When As2 Ge1 Sb1 (space group Cm, no. 8) is calculated with PBEsol+SOC (remark: doubtful: it includes the strain energy of another functional's geometry), the E_f is 0.03 eV atom⁻¹.
We ran HSE on Sb1 V6 Zn1 (space group Pm-3, no. 200) and found that its mean atomic volume is 14.0 Å3/atom.